DFT results

formula; symmetry; functional; remark; polycrystalline transverse sound velocity [km/s]; Debye temperature derived from elastic moduli [K]
HgS2Se2Te4Zn7; P1, No. 1; Stillinger-Weber (force field); -; 2.296; 260.3
Cd3Hg4S6Te4Zn3; Cm, No. 8; Stillinger-Weber (force field); -; 1.947; 218.0
BaFe2O6Sr2; I4/mmm, No. 139; DFT (PBEsol); not the ground state; 3.239; 445.6
Fe4Co3; I4/mmm; DFT (PBEsol); -; 3.408; 509.6
Ag3BaO6Sr2; C2/m, No. 12; r2SCAN meta-GGA; -; 2.810; 374.1
Mg2ZnCdS4; Cm; PET-OMat-S (machine-learned potential); -; 2.578; 302.4
GaInLa6Mn2S14; P3, No. 143; HSE06 hybrid DFT; not the ground state; 2.496; 288.6
Co3GeScU; P6_3mc, No. 186; SevenNet-0 (machine-learned potential); -; 1.482; 205.1
Cl6GeLiNaPb; R3, No. 146; DFT (PBEsol); -; 1.378; 156.6
Mg4Se5Te3Zn4; P1, No. 1; PET-OMat-S+D3(BJ) (machine-learned potential); -; 2.000; 224.2
BiGeScTe2Y3; Pm, No. 6; PET-MAD-S 1.6 (machine-learned potential); -; 2.407; 260.6
LaYCu4Si4; Cmmm; HSE12s; -; 3.613; 466.6
S3Se2Te2Zn7; Imm2, No. 44; Stillinger-Weber (force field); -; 2.643; 309.1
AsCs2Na8P3Rb2; Fmm2, No. 42; SevenNet-0 (machine-learned potential); doubtful: it relaxed to a cell whose proportions differ from the given one's by over 8%; 1.882; 194.4
InAl3As3P; Pm; PET-OMat-S (machine-learned potential); -; 3.082; 353.0
Cu4NiSe8Zn; R3m, No. 160; PET-OMat-S (machine-learned potential); -; 1.198; 150.7